Calculated properties

LaAuSe2 (lanthanum gold selenide) (space group C2/m), (001) plane strained biaxially by -2% by GGA-PBEsol => energy difference ΔE with respect to the unstrained lattice 3.572 meV atom⁻¹, ⟨σ_∥⟩ (tension positive) -1.002 GPa
Ga3AlPAs3 (space group Pmm2), ε_[010] = +1.5%, uniaxial by GFN1-xTB (tight binding) => energy difference ΔE with respect to the unstrained lattice 0.974 meV atom⁻¹, stress along the uniaxial loading direction (positive for tension) 0.977 GPa
Al3AsSb2 (space group P3m1), -2.4% biaxial strain parallel to (0001), zero out-of-plane strain by GGA-PBEsol => energy difference ΔE with respect to the unstrained lattice 14.73 meV atom⁻¹, ⟨σ_∥⟩ (tension positive) -3.761 GPa
BaCdOPo (space group P63mc), +1.5% biaxial strain in the (10-10) plane by r²SCAN => energy difference ΔE with respect to the unstrained lattice 2.377 meV atom⁻¹, ⟨σ_∥⟩ (tension positive) 0.840 GPa